When atomic I adsorbed on Si-terminated Mo3Si(110) precovered with 3.0 CO per nm² (1.35 nm² cell) is calculated with rev-vdW-DF2, the shortest bond from adsorbate I to surface Si is 2.69 Å and the shortest bond from adsorbate I to surface Mo is 2.93 Å.